Calculated properties

[r2SCAN] FeS (Fmmm): net spin moment = 0.00 μ_B/atom